First-principles data

| compound | space group | theory | result |
|---|---|---|---|
| tetragonal Zr$_6$RuPt | I4/mmm, No. 139 | DFT-r2SCAN | unscreened plasma energy of the conduction electrons 3.83 eV; lowest bare plasma energy over all polarisations 3.13 eV; first (lowest) plasmon energy 16.11 eV; quasi-static Q$_{LSPR}$ (−ε$_1$/ε$_2$) at 633 nm 0.27; solar absorptivity of the opaque material 37 %; luminous transmittance T$_{lum}$ for a 10 nm thin film 20 % |
| PbCuP2O7 | P21/c | DFT-r2SCAN | hole effective mass along the a axis 3.2 m_e |
| tetragonal SrSnN$_2$ | I$\bar{4}$2d, No. 122 | DFT-r2SCAN | computed energy band gap 1.59 eV |
| triclinic C$_6$H$_3$KN$_8$O$_9$ | P$\bar{1}$, No. 2 | r²SCAN+rVV10 | m$_e$* 7.30 m_e |
| monoclinic La$_8$Co$_3$Pd$_2$ | C2/m, No. 12 | DFT-r2SCAN | V$_{zz}$ at the Pd nucleus -3.84 ×10²¹ V/m²; electric field gradient asymmetry η at the palladium nucleus 0.87; unsigned quadrupole coupling constant (QCC) of Pd 61.3 MHz; maximum palladium nuclear quadrupole resonance (NQR) frequency 16.6 MHz |
| monoclinic Sc$_3$Au$_4$Al$_7$ | C2/m, No. 12 | DFT-r2SCAN | R(450 nm) 50 %; R(550 nm) 54 %; R(633 nm) 57 %; R(650 nm) 58 % |
| Li2SrNb2O7 | Cmcm | DFT-HSE06 | computed energy band gap 3.18 eV |
| rhombohedral Mn$_3$Cr$_9$S$_{16}$ | R3m, No. 160 | DFT-r2SCAN | Mn 3d PDOS per atom integrated over occupied states 5.3; occupied Mn 3d band center relative to the Fermi level -3.34 eV; Cr 3d PDOS per atom integrated over occupied states 4.7; occupied Cr 3d band center relative to the Fermi level -2.66 eV; S 3p PDOS per atom integrated over occupied states 4.8; occupied S 3p band center relative to the Fermi level -3.67 eV |
| Li2MnBr6 | R-3 | r²SCAN+U+rVV10 shifted to the HSE06 gap | computed E$_{onset}$ − E$_g$ 0.33 eV; direct absorption edge (α = 10 μm⁻¹) 1.52 eV; direct absorption coefficient at 589 nm 28 per μm; ideal PCE at 0.5 μm absorber thickness (direct transitions only) 23.2 % |
| orthorhombic TiAuB | Cmcm, No. 63 | DFT-r2SCAN | Ti 3d partial density of states at the Fermi level per eV per Ti atom 0.76; Au 5d partial density of states at the Fermi level per eV per Au atom 0.083; B 2p partial density of states at the Fermi level per eV per B atom 0.077 |
| tetragonal CaMg$_4$Zn$_2$ | P4$_2$/mnm, No. 136 | DFT-r2SCAN | V$_{zz}$ at the Ca nucleus 0.55 ×10²¹ V/m²; electric field gradient asymmetry η at the calcium nucleus 0.08; unsigned quadrupole coupling constant (QCC) of Ca 0.540 MHz; maximum calcium nuclear quadrupole resonance (NQR) frequency 0.116 MHz; V$_{zz}$ at the Mg nucleus 0.75 ×10²¹ V/m²; electric field gradient asymmetry η at the magnesium nucleus 0.05 |
| Mg3GaBi2 | C2/m | r²SCAN+rVV10 | unscreened plasma energy of the conduction electrons 4.08 eV; lowest bare plasma energy over all polarisations 3.15 eV; first (lowest) plasmon energy 13.61 eV; solar absorptivity of the opaque material 40 %; luminous transmittance T$_{lum}$ for a 10 nm thin film 12 %; width of the photon-energy range with hyperbolic dispersion 0.00 eV |